First-principles data

| compound | space group | system | theory | remark | result |
|---|---|---|---|---|---|
| GaAl₂BP₄ | Pmm2, No. 25 | at p = 4.5 GPa | TASK | - | calculated band gap 1.6 eV |
| In4AlAsSb4 | R3m | - | AM05 | - | volume 32 Å³ per atom |
| MgFe₂O₃ | Immm, No. 71 | - | DFT (LDA) | doubtful: it includes the strain energy of another functional's geometry | formation energy -1.7 eV per atom |
| SnSi₂CGe₂ | Imm2, No. 44 | - | DFT-HSE06 | - | formation energy 0.4 eV per atom |